Calculated properties

Crystal  Symmetry  System  Theory  Remark  Result
CH$_{3}$CHCH$_{2}$ adspecies on the Al termination of Ni$_{2}$Al$_{3}$(10-11)  -  -  RPBE//rev-vdW-DF2  the same calculation in rev-vdW-DF2 missed its lab check  adsorption energy (negative values indicate binding) -0.94 eV; ΔE$_{f}$ [CH$_{4}$(g)/H$_{2}$(g) reference] 2.10 eV
alpha-quartz silica  P3$_{2}$21  Na$_\text{i}$-B$_\text{Si}$, charge -1, spin 1/2, about C1 symmetry, nucleus: B with 4 O at 1.44 to 1.51 Å, part of the defect, 5.3 Å from the atom with the most spin  r²SCAN on HSE06 geometries  this charge is never the stable one; in a test radical the isotropic part was over 25% off the all-electron value  isotropic ¹¹B hyperfine coupling constant 0.10 MHz; A$_{dip}$(¹¹B) (A∥ = A$_{iso}$ + 2A_dip) 0.14 MHz
free-standing (011) slab of polar orthorhombic (Pca21) HfO$_{2}$ with 4 cation layers  -  1×2 slab, polar c axis, 1 extra O²⁻ on the as-cut positive face and as many missing from the as-cut negative face per 74 Å² cell  HSE06 on r²SCAN+rVV10 geometries  not checked against measurements; the film left that phase as it relaxed, and what it became depends on the search; the bare film is only metastable  energy change relative to the bare film per pair of surface charges added (negative = favorable) -2.720 eV
vitreous SrTiO$_{3}$  -  reaction Sr-O + NH3 → Sr-NH2 + H-O of one molecule with one Sr-O bond, at one 2.79 Å bond picked as typical, with the attacked Sr bonded to 8 O, and the leaving O to 3 Ti and 2 Sr at angles of 75°, 83°, 88° and 161° to the bond  transition-state theory on r²SCAN+rVV10  not checked against measurements; a learned potential made the glass; other bonds change too; the attacked bond doesn't fully break; no tunnelling or back reaction  log10 of the pre-exponential factor in s⁻¹ at 25 °C, including the zero-point contribution 15.8; log10 of the pre-exponential factor in s⁻¹ at 400 °C, including the zero-point contribution 14.4; log10 of the pre-exponential factor in s⁻¹ at 900 °C, including the zero-point contribution 14.1
B/P co-doped amorphous silica (3 B and 2 P per 14 Si, Si$_{28}$B$_{6}$P$_{4}$O$_{75}$ supercell)  -  reaction B-O + CH3OH → B-OCH3 + H-O of one molecule with one B-O bond, attack at B 3-fold coordinated by O, leaving O linked to 1 B and 1 Si with a 155° bond angle, one 1.35 Å bond chosen for low product energy  rev-vdW-DF2 on r²SCAN+rVV10 geometries  barely checked against measurements; the glass is a bond-switching model; probably about 0.2 eV too low, to judge by coupled cluster on molecules; a higher saddle may lie on the way  reaction barrier measured from the free molecule and the empty glass 0.85 eV; activation energy E$_{a}$ from the lowest-energy pre-reaction state at the bond 1.43 eV
3C-SiC  F-43m  interstitial Fe, in the lowest form on its migration path  HSE06  not checked against measurements  relaxation volume at charge +2, Fermi level at the top of the valence band 5.8 Å3; trace of the relaxation volume tensor for q = +2, E$_{F}$ at the CBM 4.9 Å3
F⁻ attack on a Si(OSiH$_{3}$)F$_{2}$-OSiH$_{3}$ cluster representing SiO$_{2}$ with Si–O bond rupture in aqueous medium  -  no extra explicit H2O, [etchant] = 1 M, associative mechanism  DLPNO-CCSD(T)/CBS//B3LYP-D4 plus ωB97M-V/SMD solvation  this method missed its lab check; with so few waters the separated reactants lie too high, so the etchant seems too reactive  Gibbs free energy of the reactant complex relative to the separated reactants at 25 °C 16.5 kJ mol⁻¹; free energy of the Si–F bond-forming transition state TS1 relative to the isolated reactants at 25 °C 26.8 kJ mol⁻¹; ΔG(INT) vs. separated reactants (adduct, 25 °C) -89.5 kJ mol⁻¹; free energy of the product complex with respect to the isolated reactants at 25 °C 26.1 kJ mol⁻¹
gas-phase dissociative electron attachment e⁻ + TeMe(NHtBu) → Te(NHtBu) + CH3⁻  -  -  ωB97M-V//ωB97X-D3(BJ)  not checked against measurements  thermochemical reaction threshold ΔE(0 K) 2.09 eV
NH$_{2}$/H-terminated Si(100)-(2×1) (one of each per dimer, all NH$_{2}$ on the same side of the dimer row)  -  band of the bend of SiH bonded to three Si (mixed with the wag of NH2 bonded to Si; 2 modes per cell) at the reacting site after the step N-H* + SiMe3(NMe2) → N-SiMe3* + HNMe2, in-plane cell area of 1.2 nm²  r²SCAN+rVV10  not checked against measurements; the product may have lower forms  I$_{IR}$ per cell (E ⊥ surface) 6.7 km/mol
IGZO  P2/m  W$_\text{In}$-Hf$_\text{In}$, with cation order, pair on In (6×O, ⟨d⟩ = 2.19 Å) and In (6×O, ⟨d⟩ = 2.19 Å), m = 1 μB (q = +3), 2 μB (q = +2), metastable structure for q = +3  r²SCAN  the pair isn't bound at some charges  mass-weighted lattice relaxation ΔQ between the +3 and +2 charge states 2.01 amu^½ Å; ΔR$_{max}$ between charge states +3 and +2 0.11 angstrom
TiSi$_{2}$(001) (Strukturbericht C54, clean surface)  -  F atom (bonded to Ti of the surface) of reacted CF2 (split into CF (on Si and Ti) and F (on Ti)), surface concentration Γ = 0.64 nm⁻²  r²SCAN+rVV10  the thin slab distorts; the surface is metastable, as it has a lower form; other products may be lower  F–Ti bond length to the surface 1.80 angstrom; height above the topmost non-hydrogen atom of the adsorbate-free surface 1.9 angstrom
tungsten carbide  P-6m2  suspended 1.86 nm diameter [2-1-10]-oriented nanowire, 76 atoms per unit cell, composition W$_{38}$C$_{38}$  r²SCAN  magnetic here, unlike the bulk, perhaps spuriously  mean bond-length relaxation (d$_{relaxed}$ − d$_{ideal}$)/d$_{ideal}$ from the ideal cut -1.3 %; maximum transverse internuclear separation d$_{max}$ in the wire 17.5 angstrom
beta-gallium oxide  -  gallium vacancies, Ga tetrahedral site, q = -3  HSE06 (partly with r²SCAN force constants) + T-matrix  not checked against measurements; the defect's scattering is probably a little low; a charged defect's resonance can depend on the cell's size; the change in the bonds probably reaches beyond the atoms calculated; a lower structure may have been missed; this charge state may not be the stable one  ν$_{res}$, lowest resonant scattering frequency of phonons, sharp or broad, from phase shifts 3.0 THz
V2AlC  P63/mmc  Ta on Al's site  r²SCAN  -  local magnetic moment on Ta 0 Bohr magnetons; relaxation volume ΔV$_{rel}$ 3.7 Å3; d$_{min}$(Ta-V) 2.74 angstrom; d$_{min}$(Ta-Al) 2.88 angstrom
Si3N4 on Si(001)  -  Si atom (bonded to 4 N at 1.72 to 1.78 Å; 2.7 Å from the defect's centre; 3.8 Å into the amorphous Si3N4 from the interface) at an N vacancy (charge +1; 1.6 Å into the amorphous Si3N4 from the interface) in a stack  HSE06  one small model of the interface  ground-state intrinsic atomic orbital (IAO) charge on the silicon atom 1.48 e
Li-Hf codoped zincblende GaN with 8.33% and 16.7% of the cations replaced, respectively  -  fully relaxed Ga$_{36}$Hf$_{8}$Li$_{4}$N$_{48}$ supercell, one special quasi-random structure  LDA  not checked against measurements  energy relative to the wurtzite phase 74.8 meV per formula unit
amorphous indium-zinc oxide (1:2 In:Zn)  -  O atom (bonded to 1 In and 3 Zn; 3.30 Å from the defect) at an O vacancy holding two H (charge 0; as two H on metals; the missing O was bonded to 1 In and 3 Zn; nearest metals Zn at 1.9 Å, Zn at 2.0 Å, In at 2.1 Å, Zn at 2.7 Å and Zn at 2.9 Å)  HSE06 on r²SCAN geometries  such values missed their lab check; a learned potential made the glass  C_Q (e²qQ/h) of ¹⁷O 1.06 MHz
hydroxylated α-Al$_{2}$O$_{3}$(1-102) with surface densities of 4.1 nm⁻² terminal OH and 4.1 nm⁻² bridging OH  -  etch step *Al + *OH + HCl(g) + H2O(g) → *Al-Cl + H2O(g) + H2O(g) (HCl turning OH into H2O, with H2O as the proton's relay), simulation cell of 1.22 nm²  r²SCAN+rVV10  -  E$_{HOMO}$ (slab, before reaction, vs. vacuum) -6.54 eV; slab conduction band minimum (CBM) including surface states, relative to vacuum, before reaction -1.35 eV
gallium nitride  P6$_{3}$mc  zinc on the gallium site at the undissociated basal-plane screw dislocation, Burgers vector 1/3⟨11-20⟩, line along ⟨11-20⟩, core structure: shuffle set, in the middle of a six-membered ring, one defect per 12.7 Å of line  r²SCAN  not checked against measurements  (0/-1) transition level above the bulk valence band maximum for the defect at the dislocation core 0.38 eV; charge transition level ε(0/-1) in the bulk, relative to the VBM 0.18 eV
(0001) surface of AlN with three fluorine atoms for every four outermost aluminum atoms  -  surface F atom (bonded to Al; 0.1 Å below the adsorbate-free surface's top heavy atom; one of 4 alike) beside intact adsorbed Hf(NMe2)4, surface concentration Γ = 1.00 nm⁻²  r²SCAN on r²SCAN+rVV10 geometries  the slab has an unscreened polarization field; partly dissociated, with a bond stretched by over 18%; a bond of the surface opens  ground-state q$_{Bader}$(F) -0.86 e; atoms-in-molecules (AIM) charge on F with the core vacancy present and its charge counted -0.02 e; range of initial-state F 1s core-level shifts among like atoms (max − min) 0.58 eV
intermediate of the gas-phase ligand exchange Rh(EtCp)(cod) + AlCl3 → Rh(cod)Cl + Al(EtCp)Cl2  -  singlet, with both the old and the new bonds; cod: 1,5-cyclooctadiene  PBE0-D3(BJ)//ωB97X-D3(BJ)  not checked against measurements  enthalpy at 298 K with respect to the infinitely separated reactants -52.4 kJ mol⁻¹
gaseous BH3(PH3)  -  name: trihydrido(phosphine)boron  binary-encounter-Bethe (BEB) theory on G0W0 levels//ωB97X-D3(BJ)  not checked against measurements  incident electron energy at maximum ionization cross section 62 eV
amorphous ZrO2 on amorphous Al2O3  -  O atom (bonded to 3 Zr at 2.02 to 2.65 Å; 5.3 Å from the defect's centre; 5.2 Å into the amorphous ZrO2 from the other interface) at an O vacancy (charge +2; 1.8 Å into the amorphous ZrO2 from the interface) in a stack  r²SCAN ΔSCF on HSE06 geometries  atoms' shifts narrowly missed their lab check; one small model of the interface; includes a wider rearrangement of the stack  defect-induced shift in the O 1s binding energy of the same atom 0.51 eV
Nb(CH$_{3}$)$_{3}$Cl$_{2}$* → Nb(CH$_{3}$)$_{3}$Cl* + Cl* on the Si-terminated NbSi$_{2}$(10-12) surface with 6.5 CH$_{3}$/nm² preadsorbed  -  in-plane cell area 1.53 nm²  rev-vdW-DF2  this method missed its lab check on clean surfaces' barriers; the barrier may be far too high, as the path may not begin at the reactant's lowest pose; the surface itself rearranges; the layer rearranges into a higher form than its reference, and a lower one may exist; may include a further rebuilding of the surface; no saddle was found on the path; it binds differently on the clean surface  E$_{max}$(covered) − E$_{max}$(clean) along the proposed path, each referenced to the gas 2.68 eV